DFT results

| Formula | System | Method | Remark | Result |
|---|---|---|---|---|
| AbC BcA-stacked parallel MgBr2 bilayer | stacking listed bottom to top, anions in uppercase | rev-vdW-DF2 | not checked against measurements | interlayer shear mode frequency in the rigid-layer approximation 13.9 cm^-1; rigid-layer breathing mode frequency 31.2 cm^-1 |
| In2SeTe (GaSe structure) bilayer, AbbA BaaB, layers ordered Se-In-In-Te then Te-In-In-Se going up | stacking listed bottom to top, anions in uppercase | optB86b-vdW | not checked against measurements | interlayer shear mode frequency in the rigid-layer approximation 12.0 cm^-1; rigid-layer breathing mode frequency 22.2 cm^-1 |
| van der Waals heterobilayer of ZnBr2 (CdI2 structure) on HfSe2, antiparallel, in AbC BaC stacking | site letters run upward, cations lowercase and anions uppercase, layers constrained to equal in-plane lattice constants | r2SCAN+rVV10 | not checked against measurements; rough, as the fitted sliding curve is poor | interlayer shear mode frequency in the rigid-layer approximation 11.5 cm^-1 |